compound & space group & case & theory & calculated band gap [eV] & measured \\
\hline
GeSiC$_2$ & R3m & under +3.6% shear between [1$\bar{1}$00] and [0001] & LAK & 0.6 & - \\
K$_2$Sb$_2$STe$_2$Se & P1 & - & AK13 & 1.8 & - \\
HfTaNbC$_3$ & P$\bar{3}$m1 & - & PBEsol+DMFT & 0.0 & - \\
Ba$_2$AuInO$_4$ & P4/mmm & - & LAK & 2.2 & - \\
Hf$_2$InB$_2$ & Cmmm & using the Ti$_2$InB$_2$ cell parameters & HSE06 & 0.0 & - \\
V4Au & I4/m & on the lattice of Ta4Au & r2SCAN+SOC & 0.0 & - \\
gray arsenic & - & uniaxial strain ∥ [11$\bar{2}$0]: -3% & LDA (VWN) & 0.0 & unstrained As (amorphous): band gap 1.18 eV (300 K) \\
Eu2FeH6 & Fm-3m & - & PBEsol & 0.0 & - \\